Computed values

crystal	case	functional	total net spin on osmium atoms [electrons]	total net spin on silicon atoms [electrons]
Si	Os in an interstitial position, -1 charge state, electron spin 1/2, approximately tetragonal (D2d) center	PBEsol on HSE06 geometries	0.25	0.75